[r2SCAN] AuPdMg2 (Fm-3m, #225): states at Fermi level with spin-orbit coupling = 0.30 per eV per atom
[r2SCAN+rVV10] Bi2AuPtBa (P21/m, #11): states at Fermi level with spin-orbit coupling = 0.27 per eV per atom
[r2SCAN] TiIrGe (P-6m2): states at Fermi level with spin-orbit coupling = 0.46 per eV per atom
[r2SCAN] ScSnO2 (R-3m): states at Fermi level with spin-orbit coupling = 0.10 per eV per atom
[r2SCAN] InAu4Sc5 (P4/mmm, #123): states at Fermi level with spin-orbit coupling = 0.65 per eV per atom
[r2SCAN] Os3UK2O12 (C2, #5): states at Fermi level with spin-orbit coupling = 0.33 per eV per atom
[r2SCAN] FeZr2Sb (P21/m, #11): states at Fermi level with spin-orbit coupling = 0.65 per eV per atom
[r2SCAN] Pd8GeSb2 (C2/m, #12): states at Fermi level with spin-orbit coupling = 0.36 per eV per atom
[r2SCAN] Sn3Rh5 (Pbam, #55): states at Fermi level with spin-orbit coupling = 0.69 per eV per atom
[r2SCAN] PtIr4Ca2B4 (Fmmm, #69): states at Fermi level with spin-orbit coupling = 0.08 per eV per atom, cohesive energy with spin-orbit coupling = 6.13 eV/atom
[r2SCAN] Sc3As2Te (I4/mmm, #139): states at Fermi level with spin-orbit coupling = 0.32 per eV per atom
[r2SCAN] IrSrAs (P213, #198): states at Fermi level with spin-orbit coupling = 0.21 per eV per atom